crystal, system, functional, remark, result
V_O–N complex (2 N in place of 2 O next to the vacancy) near the a-SiO2/a-InGaZnO4 interface in model 2, 6.6 Å into the a-InGaZnO4 from interface 1, TASK, one site in one model; one charge is only metastable; the glass itself may hold the carrier; involves a charge at which two N have bonded as N2 or its anion; includes a wider rearrangement of the stack; an unsure charge correction; the same calculation in HSE06 missed its lab check, defect level (+6/+5) above EV of a-InGaZnO4 2.51 eV
oxygen interstitial close to the amorphous HfO2/amorphous InGaZnO4 interface, "interface 2, 6.9 Å into a-InGaZnO4, bonds to 1 In + 1 O + 1 Zn (q = 0) and to 1 Ga + 3 Zn (q = -2)", HISS, one site in one model; includes a wider rearrangement of the stack; the defect moves or rebonds away from this site; not converged with the cell's size; its depth differs with its charge; the same calculation in HSE06 missed its lab check, defect level (0/-2) above EV of a-InGaZnO4 2.12 eV
vacant Ga site holding 3 added H near the interface between amorphous Al2O3 and the amorphous InGaZnO4 beneath it, 2.2 Å into the a-InGaZnO4 from interface 1, HISS, one site in one model; the passivant doesn't stay bonded at the defect; the defect moves or rebonds away from this site; includes a wider rearrangement of the stack; its depth differs with its charge; the same calculation in HSE06 missed its lab check, defect level (+2/0) above EV of a-InGaZnO4 1.99 eV